Simulation summary

compound	space group	system	theory	remark	result	measured
gallium nitride	-	Ga-site Ca (Ca_Ga), global-minimum configuration found for each charge state	hybrid DFT (HSE06)	not checked against measurements	charge-state transition level (-/0) referenced to the VBM 0.51 eV; pressure coefficient of the (0/-1) transition level relative to the valence band maximum -1 meV/GPa; pressure coefficient of the depth of the (0/-1) charge transition level below the conduction band edge 39 meV/GPa	GaN (P63mc): defect level above the valence band = 0.5 eV (for Ca, acceptor, -/0 transition, Ga site, photoluminescence)
reaction MgFCl(g) + e⁻ → MgCl⁺(g) + F(g) + 2e⁻	-	-	CCSD(T)//ωB97X-D3(BJ)	not checked against measurements	thermochemical reaction threshold ΔE(0 K) 13.74 eV	-
pristine copper (111) substrate	-	Hf atom (bonded to 4 F, and to 2 Cu of the surface) of intact adsorbed HfF4, at a coverage of 1.14/nm²	r²SCAN+rVV10	-	smallest bonded Hf–F distance 1.88 Å; largest bonded Hf–F distance 1.99 Å; min. Hf-Cu bond length (to surface) 2.94 Å; d_max(Hf–Cu_surf) 2.95 Å; height along the surface normal, measured from the adsorbate-free slab's topmost heavy atom 2.6 Å	-
reaction AlH(CH3)2* → AlH(CH3)* + CH3* on Al/Ni-terminated NiAl(110) precovered with 8.5 CO per nm²	-	surface cell area 0.94 nm²	rev-vdW-DF2	this method missed its lab check on clean surfaces' barriers; it binds differently on the clean surface	ΔEa,app (covered − clean), with gas-phase reference states 1.04 eV	-
polar orthorhombic (Pca21) ZrO2 with Ca on 3.12% of the cation sites and Mo on 3.12% of the cation sites	-	stress-free, one quasi-random Zr30CaMoO64 cell, single domain, axis 1 the long one and 3 along the polarization as counted from fluorite	DFT (LDA)	not checked against measurements	second-order elastic constant C11 377 GPa; second-order elastic constant C22 378 GPa; second-order elastic constant C33 357 GPa; second-order elastic constant C23 128 GPa; second-order elastic constant C13 120 GPa; second-order elastic constant C12 154 GPa	-
overlayer of Al2O3 on (001)-oriented GaAs terminated by arsenic atoms	-	Ga atom (bonded to 4 As at 2.45 to 2.46 Å; 8.2 Å into the GaAs from the interface) in a stack	HSE06 ΔSCF	atoms' shifts narrowly missed their lab check; one small model of the interface	EB − ⟨EB⟩ for Ga 2p (average taken inside the GaAs) 0.01 eV	-
cubic cobalt disilicide	Fm-3m	unsupported (111) film with a thickness of 1.23 nm, made, 12-atomic-layer slab, both surfaces Si-terminated, unrelaxed spacing of 0.77 Å to the subsurface Co layer, ordered F adlayer (8.2 atoms/nm²) on the top surface, T = 300 K, transport along [1-21]	RPBE on rescaled r²SCAN geometries	not checked against measurements	ballistic conductance per unit width 10.9 G₀/nm; Sharvin conductance per unit area 0.678 ×10¹⁵ S/m²; ballistic conductance per unit area relative to bulk 0.849; conductivity ratio σ/σ_bulk assuming equal, constant relaxation times 0.690; G_bal/G_bal,clean along the same crystal direction 0.815	-
polar orthorhombic (Pca21) ZrO2 with Ca on 3.12% of the cation sites and compensating vacancies on 1.56% of the O sites	-	(111) film at +2% biaxial strain, one quasi-random Zr31CaO63 cell, single domain, axis 1 the long one and 3 along the polarization as counted from fluorite	DFT (r2SCAN)	not checked against measurements	d33,f along the film normal 0.41 pm/V	-
cubic GaPdLi2	F-43m	Fuchs–Sondheimer p = 0, no grain-boundary scattering, averaged over orientations	RPBE + a Boltzmann size-effect model	not checked against measurements; its bulk resistivity comes from a calculation that missed its lab check	resistivity of a 5 nm wide square wire at 295 K 26.3 μΩ cm; resistivity of a 10 nm wide square wire at 295 K 17.9 μΩ cm; resistivity of a 20 nm wide square wire at 295 K 13.6 μΩ cm; resistivity of a 50 nm wide square wire at 295 K 11.2 μΩ cm	-
Si(100)-2×1 with the dangling bond of every dimer atom saturated by one F	-	etch step (*Ge)(*Si)SiF2 + HF(g) → (*Ge)SiF3 + *SiH (HF breaking the Si-Si back bond; once the site has reacted with 1 F2; Ge in place of one of the site's Si neighbours), 1.18 nm² surface cell	RPBE//r²SCAN+rVV10	r2SCAN+rVV10 missed its lab check on barriers	forward barrier from the adsorbed state 1.34 eV; transition-state energy relative to the separated reactants 1.43 eV; backward activation energy Ea,b 2.21 eV; effective activation energy Ea,eff (greatest rise from any state to any later state) 1.43 eV	-
gas-phase reaction Hf(CH3O)(MeCp)2(CH3) + C6H5OH → Hf(OC6H5)(MeCp)2(CH3) + CH3OH	-	second reactant: a molecular model of a phenolic hydroxyl; surface modeled: an oxidised carbon mask, or a resist	ωB97M-V//ωB97X-D3(BJ)	not checked against measurements	298 K reaction enthalpy -17.9 kJ mol⁻¹; ΔrG(100 °C, 1 bar) -8.5 kJ mol⁻¹; ΔrG(200 °C, 1 bar) -5.4 kJ mol⁻¹; ΔrG(300 °C, 1 bar) -2.2 kJ mol⁻¹; ΔrG(400 °C, 1 bar) 1.1 kJ mol⁻¹	-
Y-substituted wurtzite Al0.83Sc0.17N (2.08% cation-site substitution)	-	stress-free, single Al39Sc8YN48 special quasirandom structure, collective polarization reversal through the hexagonal-BN-like intermediate	r²SCAN+rVV10	not checked against measurements	activation barrier for ferroelectric switching 151.8 meV per formula unit; energy difference between the reversed and initial states at fixed dopant positions 1.5 meV per formula unit	-
surface reaction CH3O_ads → HCHO_ads + H_ads on single-crystal Ru(10-11)	-	-	harmonic transition-state theory on RPBE//rev-vdW-DF2	-	log10(k1/s⁻¹), forward step, T = 200 °C 5.0; log10(k1/s⁻¹), forward step, T = 300 °C 6.4; log10(k1/s⁻¹), forward step, T = 400 °C 7.3; log10 of the reverse rate constant in s⁻¹ at 300 °C, per site at unit coverages 4.7	-
amorphous In-Ga-Zn oxide (In:Ga:Zn = 2:1:2)	-	O atom (bonded to 2 In and 2 Zn; 3.67 Å from the defect) (the lower in coupling of 2 such) at interstitial H (charge -1; as H on metal; nearest metals Zn at 1.6 Å, In at 2.0 Å, Zn at 2.8 Å, Zn at 3.5 Å and Zn at 3.6 Å)	HSE06 on r²SCAN geometries	such values missed their lab check; a learned potential made the glass; usually not the lowest form at this charge; the sign means little, as η is near 1	electric quadrupole coupling constant C_Q of the O-17 nucleus 2.77 MHz	-
amorphous WO3 with 4.1 OH per nm² (a model of tungsten's native oxide)	-	full inhibitor layer of acetylacetone (enol) (bound by Hacac → C5H7O2* + H*), 1.46 nm² cell, 0.7 molecules per nm²	r²SCAN+rVV10	one more molecule would fit; one patch of a glass that a learned potential made; this layer may not form	projected vdW area of the molecules per unit surface area, overlaps counted once 0.24; D_max of the openings in the layer 8.3 Å; mean z_top of the molecules above the surface 3.1 Å	-
zincblende Ge0.5Si0.5	-	Ge-site Hf (Hf_Ge), ordered structure, neutral charge state, off-center Hf, defect concentration 1×10²⁰ cm⁻³	r²SCAN + T-matrix and Boltzmann transport	this method missed its lab check; the real, disordered material conducts heat much less well	average phonon-defect scattering rate at 0.5 THz 0.088 ns⁻¹; average phonon-defect scattering rate at 1 THz 3.3 ns⁻¹; average phonon-defect scattering rate at 1.5 THz 33 ns⁻¹; average phonon-defect scattering rate at 2 THz 160 ns⁻¹; average phonon-defect scattering rate at 3 THz 120 ns⁻¹; average phonon-defect scattering rate at 4 THz 86 ns⁻¹	-
wurtzite Al0.67Sc0.33N with Y on 8.33% of the cation sites	-	(0001) film at -2% biaxial strain, one quasi-random Al28Sc16Y4N48 cell	DFT (LDA)	not checked against measurements	κ⊥ (static, perpendicular to c, fixed strain) 10.40; c-axis static dielectric constant, strain-clamped 13.46	-
ZrO2:Al (Pca2₁, 6.25% cation-site substitution, 1.56% of O sites vacant for charge balance)	-	(111) film, +1% epitaxial strain, one Zr30Al2O63 SQS supercell	r²SCAN+rVV10	not checked against measurements	a 5.287 Å; cell length b 5.057 Å; c 5.074 Å	-
the aqueous cleavage of the Si-N bond of Si(NHSiH3)2F-NHSiH3 (a cluster model of silicon nitride) by water (helped by ethylenediamine)	-	3 further explicit waters, etchant at 1 mol/L, an alternative to the lowest path found, associative path	PBE0-D3(BJ)/SMD//B3LYP-D4	this method missed its lab check; ωB97M-V's Si-N barriers are far below those from measured etch rates	Gibbs free energy barrier at 25 °C (largest rise from the reactants or any preceding minimum) 48.6 kJ mol⁻¹	-
Br⁻ production by DEA to gas-phase AsH2Br with AsH2 as the neutral fragment	-	-	ωB97M-V//ωB97X-D3(BJ)	not checked against measurements	thermochemical reaction threshold ΔE(0 K) -0.71 eV	-
transformation of Hf(OH)3(OHf(OH)3) into P(O)(OH)2(OHf(OH)3) by aqueous H3PO4 with Hf(OH)4 as the by-product	-	un-ionized molecules at 1 M in pure water, without explicit solvation	r²SCAN-D4/SMD//B3LYP-D4	checked against only a few measurements	ΔrG(25 °C) -17.9 kJ mol⁻¹	-
gas-phase ion-pair formation e⁻ + Se(OH)(OMe) → Se(OH)⁻ + OCH3⁺ (rearranged) + e⁻	-	-	ωB97M-V//ωB97X-D3(BJ)	not checked against measurements	thermochemical reaction threshold ΔE(0 K) 7.82 eV	-
t-HfO2 (110) slab in vacuum (P42/nmc, 6 cation layers)	-	HCl adsorbed on both surfaces at 2 per 26 Å² each, indexed to lattice parameters 3.6, 3.6 and 5.2 Å	HSE06 on r²SCAN+rVV10 geometries	not checked against measurements; it may have no barrier to the lower form; sensitive to the arrangement of H; only metastable; the k-mesh can miss a band edge	average bulk-based EA of the two surfaces 3.42 eV	-
gas-phase reaction CH2Cl2 → CH2Cl + Cl	-	-	r²SCAN-D4//PBE0-D3(BJ)	-	bond strength as the dissociation enthalpy at T = 298 K 313.9 kJ mol⁻¹	-
splitting of the silicon–hydrogen bond of Si(GeH3)(SiH3)2–H (a cluster mimicking SiGe) by solvent water	-	in neat water with 3 additional explicit waters, associative route	LC-ωPBE-D3(BJ)/SMD//B3LYP-D4	this method missed its lab check; the change with temperature is unreliable	log10(k_Eyring/s⁻¹) per bond at 80 °C in pure water -9.7; log10(k_Eyring/s⁻¹) per bond at 160 °C in pure water -7.1	-
gaseous W(O)Me2⁺	-	doublet, cation of: dimethyloxotungsten	ωB97X-D3(BJ)	-	zero-point vibrational energy (ZPVE) 1.990 eV	-
nitrogen vacancy near the Si4O5N2/Si(001) interface	-	4.1 Å from interface 1 in a-Si4O5N2, coordinated by 3 Si	DFT (r2SCAN)	one site in one model; the defect moves or rebonds away from this site; includes a wider rearrangement of the stack; the same calculation in HSE06 missed its lab check	ε(+1/-1) − E_VBM, Si 0.64 eV	-
monoclinic IGZO	P2/m	O-site vacancy complexed with Ga-site Al (V_O–Al_Ga), Ga and Zn ordered in rows, charge +2, C1 symmetry, local vibrational mode: the 2nd highest of 4	RPBE at r²SCAN's lattice	its lab check passed, but had no case like this; the structure may be metastable in r2SCAN	ω_harm 773 cm⁻¹	-
amorphous Ga-Zn oxide (Ga:Zn = 1:2)	-	O atom (neighbours Zn at 1.89 Å (which has 3 O), Ga at 1.93 Å (4 O), Zn at 2.02 Å (4 O), Zn at 2.31 Å (5 O); 2.36 Å from the defect) at an O vacancy (charge +1; the missing O was bonded to 1 Ga and 2 Zn; nearest metals Ga at 1.8 Å, Zn at 2.1 Å, Zn at 2.3 Å, Zn at 3.2 Å and Ga at 3.4 Å)	HSE06 on r²SCAN geometries	a learned potential made the glass; it may ionize in a larger cell; this form is never the stable one in HSE06	Ns↑ − Ns↓ in the atom's PAW sphere 0.014 electrons; np↑ − np↓ within the atomic PAW sphere 0.052 electrons	-
bare, unpassivated (10-10) AlN	-	F atom (bonded to Al of the surface) of reacted CF2 (split into CF (on Al and N) and F (on Al)), at a coverage of 1.08/nm²	r²SCAN on r²SCAN+rVV10 geometries	other products may be lower	Bader charge on F in the ground state -0.87 e; final-state Bader charge of F, including the core-hole charge -0.01 e; Bader electrons gained by the adsorbate upon core-hole creation (overestimates the charge transfer) 0.11	-
clean (110) surface of tungsten	-	bis(tert-butylimido)bis(dimethylamido)molybdenum adsorbed on a full inhibitor layer of trimethoxy(propyl)silane (bound by Si(nPr)(OMe)3 → SiC5H13O2* + CH2O* + ½ H2; 2.0 per nm²), less one molecule per cell,, 1.48 nm² supercell	transition-state theory on optB88-vdW//r²SCAN+rVV10	not checked against measurements; the reference layer relaxed to a lower form; with estimated vibrations	Ea(molecular desorption, 250 °C) in the Arrhenius rate law 1.73 eV; log10 of the rate constant for non-dissociative desorption in s⁻¹ at 150 °C 2.9; log10 of the rate constant for non-dissociative desorption in s⁻¹ at 250 °C 6.9; log10 of the rate constant for non-dissociative desorption in s⁻¹ at 350 °C 9.5	-
gas-phase reaction Mo(OMe)6 + NH3 → Mo(NH2)(OMe)5 + MeOH	-	-	CCSD(T)//PBE0-D3(BJ)	not checked against measurements; the barrier from the reactants' complex may be much higher	enthalpy of activation, ΔH‡, at T = 298 K for a single step, with separated reactants as the zero of enthalpy 76.8 kJ mol⁻¹	-